| compound | space group | system | theory | mean distance from As to its 2 nearest neighbours [Å] | mean distance from P to its 2 nearest neighbours [Å] |
|---|---|---|---|---|---|
| Ba2AsPBr2 | Pc | 2 + 2 superlattice | GGA-PBEsol | 2.740 | 2.706 |